1. Au/Al(111) (single adatom, 3% biaxial compression): DFT-PBEsol (remark: the same calculation in r2SCAN+rVV10 missed its lab check on metal adatoms) Eb of the adatom relative to the free atom (negative = bound) -3.561 eV
2. single W adatom on Cu(111) with Ru in a quarter of its top layer: r²SCAN+rVV10 (remark: this method missed its lab check on metal adatoms; the adatom is metastable, as it's lower once it enters or rearranges the surface; the slab's magnetism may be an artefact; the added element's arrangement is assumed) Eb of the adatom relative to the free atom (negative = bound) -4.938 eV
3. single Y atom adsorbed on Pt(111): DFT-PBEsol (remark: the same calculation in r2SCAN+rVV10 missed its lab check on metal adatoms) Eb of the adatom relative to the free atom (negative = bound) -7.575 eV
4. a single Fe adatom on Ru(10-10): DFT-PBEsol (remark: the same calculation in r2SCAN+rVV10 missed its lab check on metal adatoms) Eb of the adatom relative to the free atom (negative = bound) -5.259 eV
5. single Cl atom adsorbed on W(211): RPBE (remark: not checked against measurements) Eb of the adatom relative to the free atom (negative = bound) -4.333 eV